a free-standing (011) film of 8 cation layers cut from polar orthorhombic (Pca21) Hf0.5Zr0.5O2 (polar axis c, Hf and Zr in alternate planes, with 1 × (O replaced by NH) on each face per 37 Å² cell, faces named by its polarization as cut) was studied in HSE06 on r2SCAN+rVV10 geometries (remark: not checked against measurements; the film left that phase as it relaxed, and what it became depends on the search; sensitive to the arrangement of H), where its vacuum level at the polarization's positive face minus that at its negative face equals -0.03 eV. Within r2SCAN on r2SCAN+rVV10 geometries, a vacuum-separated ZrO2 (011) slab containing 8 cation planes and constructed from the non-centrosymmetric orthorhombic structure (space group Pca2_1) (c as the polar axis, uptake of 1 HCl per surface in a 38 Å² cell) (remark: not checked against measurements; it may have no barrier to the lower form; sensitive to the arrangement of H; only metastable) is found to have a vacuum level at the polarization's positive face minus that at its negative face of -1.82 eV. Within r2SCAN on r2SCAN+rVV10 geometries, a vacuum-separated HfO2 (101) slab containing 8 cation planes and constructed from the non-centrosymmetric orthorhombic structure (space group Pca2_1) (polar axis along c, clean surfaces) (remark: not checked against measurements; it may have no barrier to the lower form; only metastable) is found to have a vacuum level at the polarization's positive face minus that at its negative face of -2.64 eV. a freestanding (0001)-oriented film of wurtzite GaN (P63mc, 3 cation layers thick) ((2×2) cell, F⁻(ads) on the + face, H⁺(ads) on the − face, 3 of each per 35 Å²) was studied in PBEsol on r2SCAN+rVV10 geometries (remark: not checked against measurements; sensitive to the arrangement of H), where its vacuum level at the polarization's positive face minus that at its negative face equals 3.15 eV. Within r2SCAN+rVV10, a freestanding (0001)-oriented film of wurtzite AlN (P63mc, 6 cation layers thick) (2×2 in-plane supercell, A = 33 Å², 3 NH2⁻ added to the positive termination and an equal number of H⁺ to the negative one) (remark: not checked against measurements; sensitive to the arrangement of H) is found to have a vacuum level at the polarization's positive face minus that at its negative face of 1.54 eV.